DFT results

r2SCAN ΔSCF on r2SCAN+rVV10 geometries run on bare Co(0001), P atom (bonded to 3 Co of the surface) of reacted PCl3 (split into P (on Co) and 3 × Cl (on Co)), coverage 1.19 per nm² (remark: not checked against measurements; other products may be lower) finished: XPS chemical shift of P 2p3/2 vs. P bonded to 3 Cl in PCl3(g) (adsorbate-free surface work function added) = -7.02 eV, initial-state P 2p3/2 binding energy shift (vs. P bound to 3 Cl in gaseous PCl3, work function of the adsorbate-free surface added) = -2.90 eV, final-state (FS) term of the P 2p3/2 CLS (ref. P bound to 3 Cl in PCl3 gas, adsorbate-free surface WF added) = -4.12 eV